DFT results

When HgAlGaSe2Te2 (space group C2) is calculated with PBEsol, the volume is 28.6 Å³ per atom.
When WTeO6 (space group R-3) is calculated with r²SCAN, the lattice constant a is 5.062 Å, the lattice constant c is 13.13 Å, the density is 6.967 g/cm³ and the mean distance to the nearest neighbour is 1.901 Å.
When RhCo4 (space group I4/m) is calculated with PET-OMat-S (machine-learned potential), the volume is 11.7 Å³ per atom.
We ran r2SCAN+D4+SOC on C6H6N2O2Te (space group P-1) and found that its volume is 11.5 Å³ per atom.
When Pd2CrTe4 (space group C2/m) (up-up-down-down spin configuration) is calculated with HSE06, the net magnetic moment is 0.00 μB per atom.
We ran PET-OMAD-S (machine-learned potential) on Cu6SnWSe8 (space group F-43m) and found that its shear modulus (Hill average) is 18.30 GPa, its Young's modulus (Hill average) is 49.18 GPa, its elastic constant C11 is 68.40 GPa, its elastic constant C12 is 44.56 GPa, its elastic constant C44 is 24.39 GPa and its Poisson's ratio (Hill average) is 0.344.
When CaN6 (space group Fddd) is calculated with HSE06, the mean electron effective mass is 0.78 electron masses.
When CdInGaGeN4 (space group I-4) (-3% uniaxial strain along [100], other dimensions held) is calculated with MACE-MPA-0 (machine-learned potential), the energy relative to the unstrained cell is 7.749 meV/atom and the uniaxial stress, positive in tension is -6.139 GPa.
We ran WC on an atomically thin sheet of GeSeTe (biaxial in-plane strain ε = +1%) and found that its density of states within about 0.2 eV of the Fermi level is 0.505 states/eV per atom.
When Ru7Al3 (space group C2/m) is calculated with PET-OMAD-S (machine-learned potential), the bulk modulus is 246 GPa.
When YLuO3 (space group Pnma) (+1.5% (100) biaxial strain) is calculated with HSE06, the calculated smallest direct gap is 5.899 eV.
We ran HSE06 on BaLa2MgS5 (space group I4/mcm) (-1% uniaxial strain along [110]) and found that its calculated band gap is 2.29 eV.
We ran PBEsol on plumbous iodide (space group Pnma) and found that its calculated band gap is 2.23 eV. In experiments on PbI2 (P-3m1), the band gap is 2.3 eV.
We ran r²SCAN on KTlInTiCl6 (space group R3) and found that its volume is 29.5 Å³ per atom.
When AlNiO3 (space group R3c) (on the lattice of TiNiO3) is calculated with MGGAC, the density of states within about 0.2 eV of the Fermi level is 0.209 states/eV per atom, the spin polarisation near the Fermi level is 100 % and the largest spin moment on one atom is 1.133 μB.
When Mg2CuAlSe4 (space group I-4) (at 6 GPa) is calculated with PET-OMAD-S (machine-learned potential), the volume is 21.6 Å³ per atom.
We ran PBEsol on L12 PtCo3 and found that its density of states within about 0.2 eV of the Fermi level is 1.212 states/eV per atom, its spin polarisation near the Fermi level is -65.23 %, its largest spin moment on one atom is 1.728 μB, its magnetocrystalline anisotropy (positive for an easy axis) is 0.000 meV/atom, its magnetocrystalline anisotropy per volume (positive for an easy axis) is 0.000 MJ/m³ and its orbital moment of the most magnetic element is 0.072 μB. In experiments on PtCo3 (phase not stated), the magnetic anisotropy constant is 2 MJ/m³ (298 K).
When ZnCu2Ag (space group P4/mmm) is calculated with HSE06 (remark: without LO-TO splitting), the highest zone-center phonon frequency is 197 cm⁻¹.
When Pd3Sn (space group P63/mmc) is calculated with TM, the density of states within about 0.2 eV of the Fermi level is 0.348 states/eV per atom.
We ran r²SCAN on InGaB2As4 (space group P1) (-0.75% (001) biaxial strain) and found that its energy relative to the unstrained cell is 1.130 meV/atom and its mean in-plane stress, positive in tension is -1.263 GPa.
We ran PET-OMat-S (machine-learned potential) on Ni2CuSn2 (space group P3m1) and found that its formation energy is -0.18 eV per atom.
We ran PET-OMat-S (machine-learned potential) on Ti2VIr2CoAl2 (space group P-4m2) (P-4m2 order with 33% unlike pairs) and found that its energy relative to the P-4m2 order with 100% unlike pairs is 82.63 meV/atom.
We ran HSE06 on TaIrCu4 (space group F-43m) and found that its lowest optical phonon at the zone centre (negative if imaginary) is 89.11 cm⁻¹.
When Ga2PAs (space group Cm) (+3% (010) biaxial strain) is calculated with HISS, the calculated band gap is 1.76 eV. Experiment gives unstrained GaP0.5As0.5 (alloy, F-43m) a band gap of 2.05 eV.
When CsB3S5 (space group P1) (-1.5% axial strain in the [100] direction) is calculated with PBEsol, the energy relative to the unstrained cell is 0.847 meV/atom and the uniaxial stress, positive in tension is -0.767 GPa.
When IrGe2 (space group Fm-3m) is calculated with MACE-MPA-0 (machine-learned potential), the formation energy is -0.25 eV per atom.
We ran MACE-MPA-0+D3(BJ) (machine-learned potential) on LuVPO (space group Pmma) (+1% biaxial strain in the (100) plane) and found that its volume is 16.8 Å³ per atom.
We ran r²SCAN on PtRhCo8 (space group P4/m) (+2% (001) biaxial strain) and found that its density of states within about 0.2 eV of the Fermi level is 0.863 states/eV per atom, its spin polarisation near the Fermi level is -66.77 %, its largest spin moment on one atom is 1.998 μB and its mean in-plane stress, positive in tension is 2.740 GPa.
When Ag4CuBr5 (space group R3m) is calculated with LDA, the formation energy is -0.47 eV per atom.
We ran HSE06 on Cd2CuC10N4O8H14Cl4 (space group P-1) and found that its net magnetic moment is 0.02 μB per atom.
We ran PET-OMat-S (machine-learned potential) on CdScPdNi (space group P4/nmm) and found that its volume is 16.7 Å³ per atom.
When MnFe3 (space group P-6m2) is calculated with MEAM (force field), the volume is 11.9 Å³ per atom.